Computed values

formula; space group; system; functional; work function Φ [eV]
Ni3Al4; C2/m; (001) surface, 4.5 Å film; DFT (PBEsol); 4.51